According to DFT-LDA, ZrHfSeTe<sub>3</sub> (P3m1) has a mean density of states in a window of roughly ±0.4 eV centred on E<sub>F</sub> of 0.305 states/eV per atom.

At the DFT-LDA level, HfTaNbN3 (Cm) shows a mean density of states in a window of roughly ±0.4 eV centred on E<sub>F</sub> of 0.321 states/eV per atom.

At the r2SCAN meta-GGA level, BiPd (P63/mmc) shows a mean density of states in a window of roughly ±0.4 eV centred on E<sub>F</sub> of 0.465 states/eV per atom.

At the GGA-PBEsol level, a neutral silicon antisite on the tungsten site (Si<sub>W</sub>) (next to 10 Si) in MoW<sub>2</sub>Ge<sub>2</sub>Si<sub>4</sub> (Cm) (27-site supercell) shows a mean density of states in a window of roughly ±0.4 eV centred on E<sub>F</sub> of 0.311 states/eV per atom.